Calculated properties

Crystal, Space group, System, Theory, Remark, Result
ThO2, Fm-3m, -2% biaxial strain in the (001) plane, PBEsol, -, energy relative to the unstrained structure 15.54 meV/atom; mean in-plane stress (negative in compression) -8.594 GPa
Co2NiSi6, "I4/mmm, #139", -, SevenNet-0 (machine-learned potential), -, average volume per atom 13 Å³/atom
HfPtSSe3, "P3m1, #156", -, PBE+D3(BJ), -, enthalpy of formation -0.9 eV per atom
rutile-type silica, -, "[100] axis strained by +3%, remaining dimensions unchanged", PBEsol, -, energy relative to the unstrained structure 8.361 meV/atom; stress along the uniaxial loading direction (positive for tension) 11.69 GPa
HfSe2Te2Ti, -, 2D form, r²SCAN, doubtful: it includes the strain energy of another functional's geometry, enthalpy of formation -1.1 eV per atom
AgCuS3Zr, "Cmcm, #63", -, PBE, -, computed energy band gap 0.5 eV
C2Hf4N3Zr, "Imm2, #44", -0.5% isotropic strain within the (001) plane, MACE-MPA-0 (machine-learned potential), -, energy relative to the unstrained structure 1.112 meV/atom; mean in-plane stress (negative in compression) -2.972 GPa
Sr3HfTi2O9, P4/mmm, "+2.4% uniaxial strain along [001], other dimensions held", PBEsol, -, mh* (harmonic average over directions) 1.665 m_e; energy relative to the unstrained structure 7.095 meV/atom; stress along the uniaxial loading direction (positive for tension) 7.618 GPa
Al2B3GaN6, "Amm2, #38", -, PBE+D3(BJ), -, average volume per atom 10 Å³/atom
NbO6SnSr2, "P4/mmm, #123", -, LDA, -, density of states within about 0.2 eV of the Fermi energy 0.324 states/eV per atom
NaSr2SiI, P4mm, +6.75% shear strain between [100] and [001], PBEsol, without LO-TO splitting, highest-frequency Γ mode without LO–TO splitting 277 cm^-1
AlGaN5Sc3, "I4mm, #107", -1.5% isotropic strain within the (001) plane, PBEsol, -, computed Eg (direct) 0.181 eV
Br3ClNa4, "Pm-3m, #221", "under biaxial strain of +2% in the (001) plane, other dimensions fixed", PBEsol, -, computed Eg (direct) 4.152 eV
Ge3Si13, "Cm, #8", "under biaxial strain of +1.6% in the (001) plane, other dimensions fixed", PBEsol, -, me* 0.26 m_e
lanthanum copper oxysulfide, "P4/nmm, #129", -, AM05, -, me* 0.60 m_e
Al2AsSb, "P3m1, #156", -, PET-MAD-S 1.6 (machine-learned potential), -, elastic stiffness constant C44 26.92 GPa; isotropic Poisson ratio (VRH) 0.268; Vickers hardness HV from an empirical formula 4.851 GPa; vL (polycrystal) 5.052 km s⁻¹; transverse sound velocity vt of the polycrystalline aggregate 2.844 km s⁻¹; θD^el 317.2 K
InGaSSe, -, "sheet, -1% biaxial strain in its plane", PET-OMAD-S+D3(BJ) (machine-learned potential), -, energy relative to the unstrained structure 1.693 meV/atom; mean in-plane 2D stress (positive = tensile) -0.913 N/m
Mg2Sb4SiSn, "I-4, #82", -, SevenNet-0 (machine-learned potential), -, G_VRH 9.99 GPa; Young's modulus E in the Hill approximation 27.69 GPa; elastic stiffness constant C11 50.88 GPa; elastic stiffness constant C12 39.90 GPa; elastic stiffness constant C13 33.68 GPa; elastic stiffness constant C33 48.99 GPa
rhombohedral CsGeBr3, R3m, +2% biaxial strain in the (0001) plane, PBE, -, lattice strain perpendicular to the (0001) planes -2.171 %
AuAg2PdIn, R3m, -3.6% biaxial strain in the (0001) plane, r2SCAN+rVV10, -, density of states within about 0.2 eV of the Fermi energy 0.288 states/eV per atom
S3SeSn2, "Cm, #8", "under biaxial strain of +2.4% in the (100) plane, other dimensions fixed", BLYP+D3(BJ), doubtful, me* 0.37 m_e
GeSi, "P63/mmc, #194", -, WC, -, density of states within about 0.2 eV of the Fermi energy 0.364 states/eV per atom; Fermi velocity averaged over the Fermi surface 11.20 10⁵ m/s
CdMg2O4Zn, "Pm, #6", "+3.38% shear, axes [010] and [001]", PBEsol+D3, -, computed energy band gap 1.4 eV
hcp ruthenium, "P63/mmc, #194", at 2.5 GPa, PBEsol, -, relative volume change -0.701 %
CsW3O9, P6/mmm, "+1% uniaxial strain along [0001], other dimensions held", PBEsol, -, density of states within about 0.4 eV of the Fermi energy 0.121 states/eV per atom; energy relative to the unstrained structure 2.210 meV/atom; stress along the uniaxial loading direction (positive for tension) 5.396 GPa
CdZnS2, R3m, on the lattice of CdZnSe2, HSE06@PBE, -, computed energy band gap 1.8 eV
SSe3Zr2, -, "2D form, both in-plane lattice constants changed by -1.5%", PBE, -, computed energy band gap 0.2 eV
AsO4P, "Pnma, #62", -, r2SCAN+rVV10, -, frequency of the lowest Γ-point optical mode (negative values denote imaginary frequencies) 61.06 cm^-1
In2SSe, "Pmn21, #31", -0.8% isotropic strain within the (001) plane, r²SCAN, -, maximum first-shell bond length around selenium 2.668 angstrom; lattice strain perpendicular to the (001) planes 0.270 %
Mo2N5Zr3, "R-3m, #166", -, PET-OMat-S (machine-learned potential), -, enthalpy of formation -1.2 eV per atom
AgCoZn2, "P4/mmm, #123", -, PBE, doubtful, density of states within about 0.2 eV of the Fermi energy 0.522 states/eV per atom
SrPbRu2O6, I-42m, +2% biaxial strain in the (110) plane, MACE-MPA-0 (machine-learned potential), -, energy relative to the unstrained structure 6.689 meV/atom; mean in-plane stress (negative in compression) 4.142 GPa